Calculated properties

free-standing TiO2(110) thin film (rutile, P42/mnm, 6 cation layers), p(2×1), clean surfaces, 1 Zn on Ti sites plus 1 O vacancy per 38 Å², dopants one cation layer below the surface by one-shot HSE06 on r2SCAN+rVV10 orbitals and geometries (remark: the same calculation in r2SCAN+rVV10 missed its lab check) → E_seg relative to the middle of the film (negative means favorable) 0.280 eV per Zn